Crystal	Case	Functional	Remark	Binding energy (positive if bound) relative to 2 separate atoms of interstitial H 5.3 Å into the SnO (Fermi level at the VBM of SnO) [eV]	Binding energy (positive if bound) relative to 2 separate atoms of interstitial H 5.3 Å into the SnO (Fermi level at mid-gap of SnO) [eV]	Binding energy (positive if bound) relative to 2 separate atoms of interstitial H 5.3 Å into the SnO (Fermi level at the CBM of SnO) [eV]
regular Sn-Al bond with added 2 H near the interface of amorphous Al2O3 on SnO(001)	distance from interface 1 into the SnO: 0.7 Å	r2SCAN+rVV10	one site in one model; the passivant doesn't stay bonded at the defect; the defect moves or rebonds away from this site; not checked against measurements	2.42	2.42	2.42